Simulation summary

LaNb2Al4 in I4/mmm, V substituting for Nb, 1 in 8
functional: PET-OMat-S (machine-learned potential)
substitution energy: 0.46 eV

ZrW2MoS8 in No. 8, neutral W-site vacancy, 24-atom cell
functional: HSE03
remark: doubtful: the average over energy may be far from the value at the Fermi level itself, and can even change the other way
density of states within about 0.4 eV of the Fermi level: 0.285 states/eV per atom

Cu2HgSnTe4 in No. 121, Au at the Sn position, 1 in 4
functional: r2SCAN+rVV10
remark: doubtful: it includes the strain energy of another functional's geometry
substitution energy: 1.06 eV

ScNi2Ge2 (100) in No. 139, 7.7 Å film
functional: BEEF-vdW
density of states within about 0.2 eV of the Fermi level: 0.791 states/eV per atom